IrOS (P3m1) / r2SCAN meta-GGA / theoretical energy band gap 0.00 eV